formula	symmetry	theory	theoretical band gap [eV]
Mn2AsO6	No. 136	r2SCAN+U	0.00
LaRhPO	No. 129	HSE06	0.00
La2Co2In	No. 65	r2SCAN	0.00
KNb3O6(SeO3)2	No. 57	HSE06	3.82